Computed values

Within PET-OMat-S (machine-learned potential), GeTe (Ibam, #72) (remark: doubtful: it includes the strain energy of another functional's geometry) is found to have an enthalpy of formation of 0.0 eV per atom. Experiment gives GeTe (R3m) a formation enthalpy of -7.8 kcal/mol (298 K).
HfZrSiGeO8 (Pm, #6) was studied in MACE-MPA-0 (machine-learned potential), where its enthalpy of formation equals -2.9 eV per atom.
ScTaN2O (Cmmm, #65) was studied in r²SCAN+rVV10 (remark: doubtful: it includes the strain energy of another functional's geometry), where its enthalpy of formation equals -2.1 eV per atom.
FeCoB (Ima2, #46) was studied in PBE, where its enthalpy of formation equals -0.3 eV per atom.
Nb3As3IBr2 (Cm, #8) was studied in MACE-MPA-0 (machine-learned potential), where its enthalpy of formation equals -0.4 eV per atom.
Within PBE+D3, wurtzite GaP (P63mc) (remark: doubtful: it includes the strain energy of another functional's geometry) is found to have an enthalpy of formation of -0.5 eV per atom. Experimentally, GaP (zincblende, F-43m) has a formation enthalpy of -100.4 kJ/mol (298.15 K).
Within PET-OMat-S (machine-learned potential), In3PAs2 (I-4m2) is found to have an enthalpy of formation of -0.2 eV per atom.
Within WC, AlGa2N3 (Cmc2_1, #36) is found to have an enthalpy of formation of -1.0 eV per atom.
Within PBEsol, InGa2AlAs3N (Cm, #8) is found to have an enthalpy of formation of -0.3 eV per atom.
Pb2Ge2Se2STe3 (Cm, #8) was studied in r²SCAN (remark: doubtful: it includes the strain energy of another functional's geometry), where its enthalpy of formation equals -0.1 eV per atom.
Within SevenNet-0 (machine-learned potential), HfScB4 (Immm, #71) is found to have an enthalpy of formation of -1.0 eV per atom.
Within PBEsol, ZrCuSi2 (P4/nmm, #129) is found to have an enthalpy of formation of -0.6 eV per atom.